{"compound": "α-cristobalite SiO2(101) surface with a single-silanol density of 4.9 nm⁻²", "system": "reaction Hf-O-H* + SiCl4 → Hf-O-SiCl3* + HCl (next cycle's ligand exchange; following O-H* + HfCl4 → O-HfCl3* + HCl and then O-HfCl3* + H2O → O-HfCl2(OH)* + HCl and then O-HfCl2(OH)* + H2O → O-HfCl(OH)2* + HCl and then O-HfCl(OH)2* + H2O → O-Hf(OH)3* + HCl; the grafted Hf is bonded to one O and one OH of the surface), 1.63 nm² cell", "method": "transition-state theory on HSE06-D3(BJ)//r²SCAN+rVV10", "remark": "r2SCAN+rVV10 missed its lab check on barriers", "log10 of the rate of crossing the barrier in s⁻¹ (from the gas at 1 Torr, per free site, 100 °C)": 2.3, "log10 of the rate of crossing the barrier in s⁻¹ (from the gas at 1 Torr, per free site, 200 °C)": 2.0, "log10 of the rate of crossing the barrier in s⁻¹ (from the gas at 1 Torr, per free site, 300 °C)": 1.8, "log10 of the rate of crossing the barrier in s⁻¹ (from the gas at 1 Torr, per free site, 400 °C)": 1.7, "log10 of the rate constant of crossing the barrier in s⁻¹ (from an intermediate, 100 °C)": 0.1, "log10 of the rate constant of crossing the barrier in s⁻¹ (from an intermediate, 200 °C)": 2.7}
{"compound": "chlorine-terminated Si(001)-2×1 surface with SB steps in the rebonded configuration", "system": "reaction GeH4(g) + Cl* → GeH3* + HCl(g) (exchange with a surface group; the two bonds swap partners) at a surface Si atom that is rebonded to a step, 4.73 nm² cell", "method": "transition-state theory on ωB97M-V//r²SCAN+rVV10 with a CCSD(T) cluster correction", "remark": "not checked against measurements", "log10 of the rate of crossing the barrier in s⁻¹ (from the gas at 1 Torr, per free site, 400 °C)": -9.3, "log10 of the rate of crossing the barrier in s⁻¹ (from the gas at 1 Torr, per free site, 600 °C)": -6.3, "log10 of the rate of crossing the barrier in s⁻¹ (from the gas at 1 Torr, per free site, 800 °C)": -4.4, "log10 of the rate of crossing the barrier in s⁻¹ (from the gas at 1 Torr, per free site, 1000 °C)": -3.0, "log10 of the rate constant of crossing the barrier in s⁻¹ (from the adsorbed state, 400 °C)": -1.8, "log10 of the rate constant of crossing the barrier in s⁻¹ (from the adsorbed state, 600 °C)": 1.5}